Computed values

Formula  Symmetry  Method  VRH shear modulus G [GPa]  Hill-averaged Young's modulus [GPa]  Highest zone-center phonon frequency of the computed cell [cm-1]  Mixing energy relative to MgGeAs2 and MgGeSb2 in the I-42d structure [meV/atom]  Voigt-Reuss-Hill Poisson ratio ν_VRH  Polycrystalline longitudinal elastic wave velocity vl [km s⁻¹]
As3 Ge2 Mg2 Sb1  No. 5  PET-OMat-S+D3(BJ) (machine-learned potential)  22.54  59.10  298.8  8.329  0.311  4.368